Formula; Space group; Case; Functional; Result
C6H14P4O4Te2; P-1; -; rVV10; distance from tellurium to the furthest atom in its first coordination sphere 2.050 Å
monoclinic Pd2TeSe3; Pc, No. 7; +0.75% biaxial strain in the (010) plane; rev-vdW-DF2; "distance from tellurium to the furthest atom in its first coordination sphere 2.702 Å; relative change in the (010) interplanar spacing -0.857 %"